First-principles data

mixed-valence perovskite AuCsI₃, Te_I (site 2 of 2), doped with 8.33% tellurium | DFT-PBE | per-atom volume change ΔV/V0 4.731 %
NbScS₂Se₂ (P3m1), Cl_Se (next to 3 Sc), doped with 12.5% chlorine | PBE+D3(BJ) | per-atom volume change ΔV/V0 1.244 %
alpha-quartz SiO2 (P3221), F substituting for O, 1 in 18 | DFT (r2SCAN) | per-atom volume change ΔV/V0 5.593 %
NbHfTe4 (P-6m2), As substituting for Te (next to 3 Nb), 25% As | rev-vdW-DF2 (remark: doubtful) | per-atom volume change ΔV/V0 -1.949 %